(110)-oriented titanium dioxide-II surface [Pbcn, #60], 3.5 Å thick layer by PBEsol+DMFT => largest lasting moment of a d shell in the paramagnet 0.025 μB, largest instantaneous moment of a d shell 1.198 μB
(100)-oriented ordered CdS0.2Se0.8 surface [I-4m2, #119], 8.5 Å thick layer by r2SCAN+rVV10 => electron affinity 4.2 eV
NiRuMo2, (100) thin film, thickness ≈ 8 Å, indexed as {110} in the underlying tetragonal cell, Ag substituted for the outermost Ni by PBEsol => mean distance to the nearest neighbour 2.592 Å, height between the outermost atoms 6.154 Å, distance from a replaced site to the nearest atom of the rest of the film 2.783 Å
Mg3Sc4Cu [P4/mmm], (110) surface, 4.6 Å film by r2SCAN => work function 3.5 eV
Al3GaIn3P7 [Cm, #8], neutral vacancy on the In sublattice (site 1 of 3), 42-atom simulation cell by r2SCANh (remark: doubtful: a hybrid seldom loses a moment, so this one has probably kept a false state from its start) => calculated widest gap near the Fermi level 0.766 eV, calculated gap between filled and empty levels 0.000 eV, net spin moment of the cell 0.000 μB, largest spin moment on one atom 0.469 μB
Mo6NbTi [P4/mmm, #123], neutral vacancy on the Ti sublattice, 32-atom cell, chemical potentials of the pure elements by r2SCAN => formation energy 4.2 eV
Al2GaIn4As7 [Cm, #8], neutral vacancy on the As sublattice (site 4 of 7), 42-atom cell, chemical potentials of the pure elements by HSE06 (remark: doubtful: it includes the strain energy of another functional's geometry) => formation energy 3.3 eV
(100)-oriented AlZnNi4 surface [C2/m, #12], 11.5 Å thick layer by PBEsol => work function 4.6 eV
Ga2Cs2As2O [C2/m, #12] by PBEsol => elastic Debye temperature 219.1 K
(11-20)-oriented Al3Pd4Hf surface [R-3m, #166], 4.4 Å thick layer by PBEsol => surface energy 1.5 J/m²
AlPt2Cr [P4/mmm, #123], neutral vacancy on the Cr sublattice, 32-atom simulation cell by PBEsol+DMFT => largest lasting moment of a d shell in the paramagnet 3.992 μB, largest instantaneous moment of a d shell 4.130 μB
(110)-oriented In4MgSr5 surface [P4/mmm, #123], 11.4 Å thick layer by HSE06 (remark: doubtful: it includes the strain energy of another functional's geometry) => surface energy 0.5 J/m²